rVV10 run on orthorhombic Cr5Ni3 (Cmmm) (remark: doubtful: it includes the strain energy of another functional's geometry) finished: E_form = 0.12 eV per atom
SG4 run on tetragonal SrPbTe2 (P4/mmm) finished: E_form = -1.00 eV per atom
DFT (LDA) run on tetragonal Sr4Ir4Ga2PbGe (I4mm) (remark: doubtful: it includes the strain energy of another functional's geometry) finished: E_form = -0.44 eV per atom
DFT-HSE06 run on Na2ZrSeO6 (R-3) finished: E_form = -1.88 eV per atom
r2SCAN+rVV10 run on cubic Ni11Si5 (Pm-3m) finished: E_form = -0.39 eV per atom
DFT-PBEsol run on tetragonal ScPt6Zn (P4/mmm) finished: E_form = -0.71 eV per atom
MACE-MPA-0 (machine-learned potential) run on tetragonal Pd2CoIn (P4/mmm) finished: E_form = -0.17 eV per atom
DFT-HSE06 run on rhombohedral Sc3Ag3VSe8 (R-3m) (remark: doubtful: it includes the strain energy of another functional's geometry) finished: E_form = -1.16 eV per atom
SevenNet-l3i5 (machine-learned potential) run on orthorhombic Sc7Ni2Te2 (Imm2) finished: E_form = -0.67 eV per atom
DFT-PBEsol run on monoclinic Y2NiIn (P21/m) finished: E_form = -0.43 eV per atom
rev-vdW-DF2 run on trigonal Hf2ZrSn2Se10 (P-3m1) finished: E_form = -0.94 eV per atom
DFT-HSE06 run on triclinic LiBaYICl5 (P1) (remark: doubtful: it includes the strain energy of another functional's geometry) finished: E_form = -2.33 eV per atom